Simulation summary

gas-phase dissociative ionization e⁻ + C6H5F → C6H4F (SMILES Fc1[c]cccc1) + H⁺ + 2 e⁻, parent molecule: fluorobenzene by r2SCAN-D4//ωB97X-D3(BJ) => E_th (thermochemical, 0 K) 18.29 eV
Hf⁺ production in the gas phase through e⁻ + HfCl → Hf⁺ + Cl + 2e⁻ by ωB97M-V//ωB97X-D3(BJ) (remark: not checked against measurements; includes a large, rough spin-orbit shift; spin-contaminated; an atom's spin-orbit lowering may be too small) => E_th (thermochemical, 0 K) 11.53 eV
reaction CF3CH=CHF(g) + e⁻ → CF3CCHF⁻(g) + H(g), parent molecule: (E)-1,3,3,3-tetrafluoropropene by B2GP-PLYP-D3(BJ)//ωB97X-D3(BJ) (remark: not checked against measurements) => E_th (thermochemical, 0 K) 2.29 eV
the gas-phase dissociative electron attachment e⁻ + TaO2F → TaOF⁻ + O by ωB97M-V//ωB97X-D3(BJ) (remark: not checked against measurements) => E_th (thermochemical, 0 K) 4.99 eV
gas-phase dissociative electron attachment e⁻ + GeCl2(NMe3) → GeCl2⁻ + NMe3 by r2SCAN-D4//ωB97X-D3(BJ) (remark: not checked against measurements) => E_th (thermochemical, 0 K) -0.35 eV
the gas-phase dissociative ionization e⁻ + FeH2(CO) → FeH(CO)⁺ + H + 2 e⁻ by PBE0-D3(BJ)//ωB97X-D3(BJ) (remark: not checked against measurements; a ground state's spin is unsure) => E_th (thermochemical, 0 K) 9.57 eV
O⁻ + Ir(O)H2⁺ ion-pair channel of gas-phase IrO2H2 under electron impact by r2SCAN-D4//ωB97X-D3(BJ) (remark: not checked against measurements) => E_th (thermochemical, 0 K) 12.75 eV
Cl⁻ + CH2Cl⁺ ion-pair channel of gas-phase CH2Cl2 under electron impact by ωB97M-V//ωB97X-D3(BJ) (remark: not checked against measurements) => E_th (thermochemical, 0 K) 8.45 eV
Nb(NH2)⁻ + O dissociation channel of electron attachment to an isolated NbO(NH2) molecule by B2GP-PLYP-D3(BJ)//ωB97X-D3(BJ) (remark: not checked against measurements; spin-contaminated) => E_th (thermochemical, 0 K) 7.02 eV
gas-phase reaction e + RhCl2Br → RhClBr + Cl⁺ + 2e by B2GP-PLYP-D3(BJ)//ωB97X-D3(BJ) (remark: not checked against measurements; a ground state's spin is unsure) => E_th (thermochemical, 0 K) 15.27 eV
the gas-phase dissociative ionization e⁻ + Si(CH2tBu)Cl3 → SiCl3 + CH2tBu⁺ (rearranged) + 2 e⁻ by r2SCAN-D4//ωB97X-D3(BJ) (remark: not checked against measurements) => E_th (thermochemical, 0 K) 9.96 eV
e + SO2F → F + SO2+ + 2e (dissociative ionization, gas phase) by r2SCAN-D4//ωB97X-D3(BJ) (remark: not checked against measurements) => E_th (thermochemical, 0 K) 14.18 eV
the gas-phase dissociative ionization e⁻ + IrH(chd) → IrH + chd⁺ + 2 e⁻, chd: 1,3-cyclohexadiene by PBE0-D3(BJ)//ωB97X-D3(BJ) (remark: not checked against measurements) => E_th (thermochemical, 0 K) 10.90 eV
I⁻ + SiClBr⁺ ion-pair channel of gas-phase SiClBrI under electron impact by CCSD(T)//ωB97X-D3(BJ) (remark: not checked against measurements) => E_th (thermochemical, 0 K) 7.82 eV
gas-phase dissociative electron attachment e⁻ + Ga(dmae) → Ga + dmae⁻, dmae: 2-dimethylaminoethoxo by CCSD(T)//ωB97X-D3(BJ) (remark: not checked against measurements) => E_th (thermochemical, 0 K) 2.72 eV
Cl⁻ + SnCl2(NCO)⁺ ion-pair channel of gas-phase SnCl3(NCO) under electron impact by ωB97M-V//ωB97X-D3(BJ) (remark: not checked against measurements) => E_th (thermochemical, 0 K) 8.63 eV